Formula & Case & Functional & Remark & NQCC C_Q for ¹⁷O [MHz] \\
\hline
InGaZnO4 (amorphous, low density, 4.75 g/cm³) & O atom (bonded to 2 In and 1 Ga at 1.83 to 2.22 Å), defect-free, quenched sample 7 & r²SCAN with semicore states & such values missed their lab check; a learned potential made the glass; the sign means little, as η is near 1 & -3.09 \\